With DFT-PBE, we obtain for Pb2Sn2SeSTe2 (Pm) (1 + 1 superlattice) a formation energy of -0.40 eV per atom.
With DFT-PBEsol, we obtain for Pb2CSn (P3m1) (remark: doubtful: it includes the strain energy of another functional's geometry) a formation energy of 0.78 eV per atom.
Calculations on Mg4S2TeSe (R3m) (2 + 2 superlattice) with SevenNet-0 (machine-learned potential) yield a formation energy of -1.21 eV per atom.
Calculations on Mg2TlInH6 (P4/mmm) (1 + 1 superlattice) with MACE-MPA-0 (machine-learned potential) yield a formation energy of 0.03 eV per atom.
Calculations on Hf2SnSiO8 (I-4m2) with DFT-PBE yield a formation energy of -2.75 eV per atom.
Calculations on Li4TeSeO6 (P1) (1 + 1 superlattice) with DFT (LDA) yield a formation energy of -1.84 eV per atom.
Calculations on TaSnS4 (P2/m) with PBE+D3(BJ) yield a formation energy of -0.79 eV per atom.
Calculations on Zn2PBr (P3m1) with PBE+D3(BJ) yield a formation energy of -0.41 eV per atom.